{"formula": "N2H4* → 2 NH2* on (CH3)3CN-precovered Mo(110) (2.9 (CH3)3CN/nm²)", "case": "1.75 nm² cell", "xc": "optB88-vdW//rev-vdW-DF2", "remark": "the same calculation in rev-vdW-DF2 missed its lab check on clean surfaces' barriers", "activation energy from the adsorbed reactant [eV]": 0.30, "Ea of the reverse step, with the products adsorbed apart as the reference [eV]": 3.22}